Computed values

Measurements on Fe0.75Rh0.25 (alloy) find a saturation moment per atom of 2.39 μB (0 K). cubic Fe3Rh in Fm-3m was studied in WC, where its magnetic moment equals 2.22 μB/atom.

Experiment gives CuO (monoclinic, C2/c) a formation enthalpy of -157.3 kJ/mol. Within AM05, tetragonal CuO in P42/mmc is found to have a heat of formation of -0.55 eV per atom.

monoclinic PtNi5 in C2/m was studied in MACE-MPA-0 (machine-learned potential) (remark: without LO-TO splitting), where its highest phonon wavenumber at q = 0 (without LO–TO splitting) equals 261 cm^-1.

NbAlN2 in P-3m1 was studied in r2SCAN (remark: without LO-TO splitting), where its highest phonon wavenumber at q = 0 (without LO–TO splitting) equals 719 cm^-1.